- C15H10CdO6 (space group P2/c), point defect S(O), Wyckoff position 4g (0.15, 0.13, 0.43): r2SCAN+rVV10 with HSE06 band edges unpaired electron number in the q = +1 state 1, unpaired electron number in the q = 0 state 0.00
- Mg2Zn3SeS4 (space group I-4m2), S vacancy, site 4f at 0 0.5 0.05: DD-RSH-CAM (+2/0) CTL above the VBM 2.46 eV, (+2/0) CTL below the CBM 1.79 eV, (0/-1) CTL above the VBM 3.81 eV, (0/-1) CTL below the CBM 0.44 eV, (-1/-2) CTL above the VBM 3.92 eV, (-1/-2) CTL below the CBM 0.34 eV